At the HSE06 hybrid DFT level, Sn substituting for Ga in Rh7Ga (Fm-3m) (1 in 4) shows a density of states N(E) averaged over approximately EF ± 0.4 eV of 0.664 states/eV per atom.
According to r2SCAN meta-GGA, a neutral vacancy on the Cu sublattice in Sc3Cu2Ga9 (Immm) (42-atom cell) has a density of states N(E) averaged over approximately EF ± 0.4 eV of 0.335 states/eV per atom.
At the r²SCAN+rVV10 level, a neutral vacancy on the Ge sublattice (site 4 of 4) in SnGe4 (C2/m) (30-atom cell) shows a density of states N(E) averaged over approximately EF ± 0.4 eV of 0.216 states/eV per atom.
According to r2SCAN meta-GGA, Te replacing P (6-fold site) in SrHfP2 (R3m) (1 in 14) has a density of states N(E) averaged over approximately EF ± 0.4 eV of 0.188 states/eV per atom.
According to HSEsol, Y4Rh3Au (P4/mmm) has a density of states N(E) averaged over approximately EF ± 0.4 eV of 0.438 states/eV per atom.
At the DFT-LDA level, Ca substituting for La in MgLa2Si2 (P4/mbm) (1 in 12) shows a density of states N(E) averaged over approximately EF ± 0.4 eV of 0.488 states/eV per atom.
According to r2SCAN meta-GGA, Pd3Cu3Sn2 (Pmmm) has a density of states N(E) averaged over approximately EF ± 0.4 eV of 0.390 states/eV per atom.
According to r2SCAN meta-GGA, Hf2VTa2C5 (Cm) has a density of states N(E) averaged over approximately EF ± 0.4 eV of 0.307 states/eV per atom.
At the r2SCAN meta-GGA level, BaLa2Se3 (P-3m1) shows a density of states N(E) averaged over approximately EF ± 0.4 eV of 0.459 states/eV per atom.
At the HISS level, Fe replacing Cu in Au3Cu2 (I4/mmm) (1 in 10) shows a density of states N(E) averaged over approximately EF ± 0.4 eV of 0.237 states/eV per atom, an electron spin polarization in an energy window around EF of -11.19 %, a cell spin magnetic moment of 3.353 μ_B and a highest spin magnetic moment among all atomic sites of 3.287 μ_B.
At the r²SCAN+SOC level, a neutral Ge-on-Pt antisite defect in LaPt4Ge12 (Im-3) (34-atom cell) shows a density of states N(E) averaged over approximately EF ± 0.4 eV of 0.383 states/eV per atom.
According to HISS, a neutral vacancy on the Pd sublattice (4-fold site) in Sr2PtPd3Ga4 (P-4m2) (30-atom cell) has a density of states N(E) averaged over approximately EF ± 0.4 eV of 0.381 states/eV per atom.
At the r2SCAN meta-GGA level, Nb substituting for Sc in Sc2MoAl3 (R-3m) (1 in 16) shows a density of states N(E) averaged over approximately EF ± 0.4 eV of 0.657 states/eV per atom.
According to DFT-LDA, a neutral vacancy on the Pd sublattice in ZrIr2Pd (P4/mmm) (32-atom cell) has a density of states N(E) averaged over approximately EF ± 0.4 eV of 0.759 states/eV per atom.
According to AM05, Ag replacing Pt in Pt2Sn3 (P63/mmc) (8.33% Ag) has a density of states N(E) averaged over approximately EF ± 0.4 eV of 0.320 states/eV per atom.
According to WC, InGa2 (Fd-3m) (remark: doubtful) has a density of states N(E) averaged over approximately EF ± 0.4 eV of 0.469 states/eV per atom.
At the r2SCAN meta-GGA level, TiPtNiZn (I-4m2) shows a density of states N(E) averaged over approximately EF ± 0.4 eV of 0.575 states/eV per atom.
According to DFT (PBEsol), neutral C in an interstitial position in CaBi (P4/mmm) (32-atom cell) (remark: doubtful) has a density of states N(E) averaged over approximately EF ± 0.4 eV of 0.392 states/eV per atom.
According to r²SCAN+rVV10, a neutral vacancy on the Mn sublattice in MnTe2 (manganese ditelluride) (Cmcm) (24-atom cell) has a density of states N(E) averaged over approximately EF ± 0.4 eV of 0.275 states/eV per atom, an electron spin polarization in an energy window around EF of 0.14 %, a cell spin magnetic moment of 3.677 μ_B and a highest spin magnetic moment among all atomic sites of 3.840 μ_B.
According to DFT-LDA, triclinic iridium ditelluride has a density of states N(E) averaged over approximately EF ± 0.4 eV of 0.439 states/eV per atom.
According to DFT (PBEsol), Ti replacing Mn in Heusler MnCo2Ge (1 in 8) has a density of states N(E) averaged over approximately EF ± 0.4 eV of 0.394 states/eV per atom, an electron spin polarization in an energy window around EF of 53.77 %, a cell spin magnetic moment of 37 μ_B and a highest spin magnetic moment among all atomic sites of 3.050 μ_B.
At the DFT-LDA level, VCo3 (Pm-3m) shows a density of states N(E) averaged over approximately EF ± 0.4 eV of 1.027 states/eV per atom.
At the r²SCAN+rVV10 level, Ta4W3Ru (Pmmm) shows a density of states N(E) averaged over approximately EF ± 0.4 eV of 0.466 states/eV per atom.
According to HSE12s, Se replacing Te (next to 1 Cu and 2 Pd) in PdCuTe4 (P2/m) (1 in 32) has a density of states N(E) averaged over approximately EF ± 0.4 eV of 0.416 states/eV per atom.